Computed values

Task: estimate the r2SCAN+rVV10 result for one Kr atom in non-crystalline LaAlO3 (at one cell's bottleneck, in a ring of 1 Al, 4 La and 5 O atoms, centred 1.32 Å from the nearest atom of the undisturbed glass, closest contact Kr to O 2.73 Å) (remark: not checked against measurements; a learned potential made the glass; bonds of the glass change; a lower path may be missing; counted from a lower form of the glass).
Answer: percolation barrier for diffusion through the glass, measured from the deepest site 3.93 eV

Task: estimate the PBEsol ΔSCF on r2SCAN+rVV10 geometries result for a Si atom (bonded to 4 Br, and to 2 O of the surface) of intact adsorbed SiBr4 on HfO2(-111) (monoclinic, hydroxylated, 2.3 terminal OH nm⁻² + 2.3 bridging OH nm⁻²) (coverage = 0.76/nm2) (remark: its lab check passed, but had no case like this; partly dissociated, with a bond stretched by over 18%; at best metastable, as a reacted form is lower).
Answer: E_B(Si 2p3/2) (adsorbate-free surface E_vac = 0, calibrated to one experimental line) 107.61 eV

Q: What does r2SCAN+rVV10//rev-vdW-DF2 give for SiH3N(CH3)2 on Si-terminated NbSi2(10-12) with 9.1 Cl atoms per nm² preadsorbed (surface cell area 1.53 nm²) (remark: the same calculation in rev-vdW-DF2 missed its lab check on clean surfaces; the surface itself rearranges; an adsorbed state may be short-lived; it may split as it lands; the layer has a lower arrangement that the search missed; the search may have missed a lower arrangement of the layer; may include a further rebuilding of the surface; it binds differently on the clean surface)?
A: The change in adsorption energy relative to the clean surface (positive = weaker binding) is 1.36 eV.

Task: estimate the r2SCAN+rVV10 result for a shorted capacitor of tetragonal (P4mm) BaTiO3 (001) between Pt(001) electrodes (17 cation planes thick, ending in BaO, fcc Pt strained to fit the film, abrupt single-domain model, with Sr in place of all the outermost cations at its top interface, polarized away from the top interface) (remark: not checked against measurements).
Answer: E_⊥ in the film (normal to the film plane, negative if opposing P) 0.8 MV/cm